Calculated properties

formula & space group & system & theory & remark & result \\
\hline
the fourth transition state in the aqueous cleavage of the Si-N bond of Si(NHSiH3)2(NH2)-NHSiH3 (a cluster model of silicon nitride) by F⁻ with NH4⁺ & - & 3 further explicit waters, etchant at 1 mol/L, its parts already together, associative path; at this point: Si-N breaks & ωB97M-V/SMD//B3LYP-D4 & - & bond order (Wiberg) of the Si–N linkage to the departing fragment 0.16; intrinsic atomic orbital (IAO) charge on the Si center 1.81 e; q_IAO(leaving N) -1.00 e \\
near-interface V_Ga, fully strained (pseudomorphic) Al0.25Ga0.75N on GaN(0001) & - & 6.2-Å depth in GaN relative to interface 1, (0001) (Ga-polar) GaN face adjoining Al0.25Ga0.75N, bonded to 4 N atoms & DFT-HSE06 & one site in one model; the defect moves or rebonds away from this site; this method missed its lab check & effective correlation energy U (negative for negative-U behavior), charge state +3 0.80 eV \\
the reaction ZrCpCl3* + Al(CH3)2Cl* → ZrCpCl2* + Al(CH3)2Cl2* on Al-terminated D023-ZrAl3(110) & - & - & harmonic transition-state theory on rev-vdW-DF2 & this method missed its lab check on barriers; further bonds break past the saddle & lg(k_f/s⁻¹) at 200 °C, site-normalised, unit coverages 2.1; lg(k_f/s⁻¹) at 300 °C, site-normalised, unit coverages 3.8; lg(k_f/s⁻¹) at 400 °C, site-normalised, unit coverages 5.0; log10(k_rev/s⁻¹) at 300 °C, per site at unit coverages 1.9 \\
Al1 C1 Ti2 & P63/mmc & vanadium-on-Ti substitution & RPBE on r²SCAN geometries & not checked against measurements & solution energy of V relative to bulk V and bulk Ti 0.37 eV \\
an interstitial O2 molecule in amorphous In-Ga oxide (In:Ga = 1:1) & - & mean over sites beside voids & DFT-HSE06 & a learned potential made the glass; not checked against measurements; only 4 of 8 sites gave a value; it may sooner change its charge at most sites; a lower hop is often missed; one hop doesn't show how mobile it is; the sites that gave a value needn't be typical & smallest site-to-site hopping barrier of O2 (one hop, charge 0) 2.60 eV \\
the gas-phase abstraction Ru(cymene)(tmm) + CH3 → Ru(cyclo[C(CH(CH3)2)CHCHC(CH2)CHCH])(tmm) + CH4 & - & cymene: p-cymene, tmm: trimethylenemethane & transition-state theory with Eckart tunneling on PBE0-D3(BJ)//ωB97X-D3(BJ) & not checked against measurements & log10 k_HPL at 100 °C (k in cm³/molecule/s) -17.6; log10 k_HPL at 200 °C (k in cm³/molecule/s) -16.9; log10 k_HPL at 300 °C (k in cm³/molecule/s) -16.4; log10 k_HPL at 400 °C (k in cm³/molecule/s) -16.0 \\
amorphous In-Ga-Zn oxide (In:Ga:Zn = 1:4:1) & - & O atom (bonded to 1 In and 2 Ga; 2.98 Å from the defect) at interstitial H (charge -1; as H on metal; nearest metals Ga at 1.6 Å, Ga at 1.8 Å, Zn at 2.8 Å, Ga at 3.1 Å and In at 3.2 Å) & DFT-r2SCAN & such values missed their lab check; a learned potential made the glass; usually not the lowest form at this charge & electric quadrupole coupling constant C_Q of the O-17 nucleus 5.17 MHz; η_Q 0.69 \\
dimerized Ge(100) (2×1) with a monolayer of H, one on each dimer atom & - & O atom (in C4H10AlO; bonded to C and Al) of the adsorbed product of the step Ge-H* + AlMe2(OiPr) → Ge-AlMe(OiPr)* + CH4, adsorbed at an areal density of 0.78/nm² & r²SCAN ΔSCF on r²SCAN+rVV10 geometries & its lab check passed, but had no case like this; the product may have lower forms & binding energy E_b of the oxygen 1s level with respect to the vacuum level of the surface without adsorbates (calibrated to one measured line) 535.79 eV \\
a single Sn adatom at a close-packed step of Ag(100) & - & - & DFT-PBEsol & the same calculation in r2SCAN+rVV10 missed its lab check on barriers & migration barrier on the upper terrace, by hopping 0.641 eV; hop barrier for an adatom attached at the step's foot, moving along the step 0.334 eV; step-edge crossing barrier for a downward hop, referenced to the adatom at the upper edge 0.990 eV; E_ES (hopping), descent saddle relative to terrace saddle 0.367 eV; E_a for step descent by exchange (initial state at the upper step edge) 0.377 eV; ΔE_ES for the exchange mechanism, E_TS(descent) − E_TS(terrace) -0.246 eV \\
aqueous [Ni(H2PO4)3(H2O)3]⁻ & - & octahedral, triplet, ligand bound by 3 phosphoryl O, protonated at phosphoryl O ×6; ligand, in any protonation state: phosphate & ωB97M-V/SMD//B3LYP-D4 with 12 explicit outer waters & - & intrinsic atomic orbital charge summed over the explicit outer waters 0.07 e \\
gaseous BMe3(OMe2) & - & name: (dimethyl ether)trimethylboron & binary-encounter-Bethe (BEB) theory on G0W0 levels//ωB97X-D3(BJ) & not checked against measurements & electron-impact TICS at 100 eV 19.7 Å²; electron-impact TICS at 200 eV 15.5 Å²; electron-impact TICS at 500 eV 9.07 Å²; electron-impact TICS at 1000 eV 5.48 Å² \\
reaction Ti(CH3CH(CH3)O)4* + H* → Ti(CH3CH(CH3)O)3* + CH3CH(CH3)OH* on Si-terminated C54-TiSi2(111) precovered with 13.2 H per nm² & - & lateral cell area: 1.82 nm² & rev-vdW-DF2 & the layer has a lower arrangement that the search missed; the surface itself rearranges; the layer rearranges into a higher form than its reference, and a lower one may exist; the search may have missed a lower arrangement of the layer; may include a further rebuilding of the surface; the barrier may be too low, as DFT didn't follow the whole path & r(Ti···O) of the scissile bond in the transition structure 3.59 angstrom; oxygen-hydrogen distance in the activated complex (bond being formed) 1.34 angstrom; abs(ν_imag) at the TS, rigid slab 1369 1/cm; net adsorbate charge at the transition state from Bader analysis -0.55 e; zero-point vibrational energy correction to the forward reaction barrier -0.09 eV \\